First-principles data

An O atom (bonded to 1 In, 1 Ga and 1 Zn; to 1 In, 2 Ga and 1 Zn without the defect; 2.37 Å from the defect) at an O vacancy (charge 0; the missing O was bonded to 1 In and 2 Ga; nearest metals Ga at 1.1 Å, Ga at 1.7 Å, In at 2.6 Å, In at 3.0 Å and Zn at 3.3 Å) in amorphous In-Ga-Zn oxide (In:Ga:Zn = 2:1:1) was studied in HSE06 on r2SCAN geometries (remark: such values missed their lab check; a learned potential made the glass), where its C_Q(¹⁷O) equals 3.05 MHz.

Within LAK on r2SCAN geometries, an O atom (neighbours Ga at 1.89 Å (which has 4 O), Ga at 1.93 Å (3 O), Zn at 2.02 Å (5 O), In at 2.35 Å (5 O); 2.51 Å from the defect) at an O vacancy holding one H (charge +1; as H on metal; the missing O was bonded to 2 In, 1 Ga and 1 Zn; nearest metals Ga at 1.9 Å, Zn at 2.1 Å, In at 2.3 Å, In at 2.7 Å and In at 3.2 Å) in amorphous In-Ga-Zn oxide (In:Ga:Zn = 3:2:1) (remark: such values missed their lab check; a learned potential made the glass; the sign means little, as η is near 1) is found to have a C_Q(¹⁷O) of -3.07 MHz and an EFG asymmetry parameter η of 0.97.